| Formula | Symmetry | Case | Method | Remark | Result |
|---|---|---|---|---|---|
| Li$_{9}$Cs$_{6}$S$_{2}$Br$_{13}$ | P1, no. 1 | two widely spaced dopants | HSE06 | - | shortest S–S distance 4.463 Å |
| Pd$_{6}$Sc$_{3}$Lu$_{2}$Y | Immm, no. 71 | - | r²SCAN | - | compression modulus 112 GPa |
| P2WO8 | P-3m1 | sheet, 2 layers | rVV10 | - | CBM depth below vacuum 8.1 eV |
| Cu$_{4}$Ag | P4/nmm, no. 129 | - | r²SCAN | doubtful: it relaxed to a cell whose proportions differ from the given one's by over 8% | cell volume per atom 13 Å³ per atom |
| Y$_{21}$Se$_{12}$Cl$_{2}$ | P-1, no. 2 | middle impurity pair | HISS | doubtful: it includes the strain energy of another functional's geometry | pairwise interaction energy ΔE$_{int}$ (positive = repulsive) 0.105 eV |
| PoS$_{2}$ | Fm-3m, no. 225 | - | LDA | - | density of electronic states g(E) within roughly 0.4 eV on either side of the Fermi level 0.314 states/eV per atom |
| MnTiBa$_{2}$Se$_{6}$ | - | (10-10) slab, roughly 12 Å in thickness, outermost Se sites occupied by Te | HSE06 | - | total magnetic moment per atom 0.3 Bohr magnetons per atom |
| TiMo3Se3Te5 | P1 | Sb substituting for Se (next to 1 Mo and 2 Ti), 1 in 6 | r²SCAN | - | density of electronic states g(E) within roughly 0.4 eV on either side of the Fermi level 0.463 states/eV per atom |